PBEsol gives the Ru-Cu compound RuCu [P4mm, tetragonal] a resistivity times mean free path, ρλ (in the basal plane) of 5.172 10⁻¹⁶ Ω m², a resistivity times mean free path, ρλ (along c) of 19.24 10⁻¹⁶ Ω m², a Poisson's ratio (Hill average) of 0.319, a longitudinal speed of sound in a polycrystal of 5.712 km/s, a transverse speed of sound in a polycrystal of 2.946 km/s and an elastic Debye temperature of 422.9 K.